| crystal | case | functional | remark | Bader charge of O (ground state) [e] | change in the Bader charge of O (from the perfect crystal) [e] |
|---|---|---|---|---|---|
| baddeleyite-type HfO2 | interstitial tungsten atom, charge +4, atom: O with 1 W at 2.17 Å, 3 Hf at 2.19 to 2.25 Å and 3 O at 2.41 to 2.63 Å, 2.2 Å from the defect | r²SCAN | the ground state's spin is unsure | -1.31 | 0.04 |